Computed values

Task: estimate the r²SCAN+rVV10 result for a ferroelectric Pca2_1 Hf₀.₅Zr₀.₅O₂(001) film sandwiched between Mo(110) electrodes under short-circuit conditions (8 cation planes thick, ordered alloy, bcc Mo strained to fit the film, abrupt single-domain model, polarization counted from cubic fluorite, polarized from bottom to top, with one added O atom in the top electrode, one per 79 Å², neutral cell, planes counted from the interface that the polarization points away from) (remark: not checked against measurements).
Answer: change in band position relative to the Fermi level in cation plane 1 on introducing the defect -0.01 eV, change in band position relative to the Fermi level in cation plane 2 on introducing the defect 0.00 eV, change in band position relative to the Fermi level in cation plane 3 on introducing the defect 0.01 eV, change in band position relative to the Fermi level in cation plane 4 on introducing the defect 0.02 eV, change in band position relative to the Fermi level in cation plane 5 on introducing the defect 0.02 eV and change in band position relative to the Fermi level in cation plane 6 on introducing the defect 0.01 eV